Calculated properties

F1 N1 Pa1 (R-3m, #166); r²SCAN; magnetic moment per atom: 0.0 μB/atom
Al1 Ir1 Os1 Zr1 (F-43m, #216); r²SCAN; bulk elastic modulus: 233 GPa
C1 Ir1 Y3 (Pnma, #62); r²SCAN; average volume per atom: 21 Å^3/atom
Ge4 Pd9 Rb3 Si2 (Cmcm, #63); r²SCAN; ΔH_f: -0.5 eV per atom
O4 Pd1 Ta1 (Cmmm, #65); r²SCAN; crystal density: 8.24 g/cm^3; decomposition energy (negative if stable): 104 meV/atom; E_coh per atom: 5.81 eV per atom
Ge9N10 (P63/m); HSE06; theoretical E_g (direct): 3.16 eV
Hg3WO5 (P3m1); r²SCAN; ΔH_f: -1.2 eV per atom
Ca6Bi2S3 (C2/m); r²SCAN+rVV10; bulk elastic modulus: 38 GPa